Calculated properties

VSn₃Se₃Te₅ [P3m1, no. 156], in the unit cell of Mo₃VSe₃Te₅ / r²SCAN+rVV10 / mean density of states in a window of roughly ±0.4 eV centred on EF: 0.553 states/eV per atom / DOS spin polarization near EF: 1.71 % / highest spin magnetic moment among all atomic sites: 1.093 μB